Compound	Functional	Remark	Adatom adsorption energy, E_ads = E(slab+atom) − E(slab) − E(atom) [eV]
one adsorbed Bi atom on the bare (100) surface of ZrN	r²SCAN+rVV10	this method missed its lab check on metal adatoms; the program warned about an electronic state	-3.015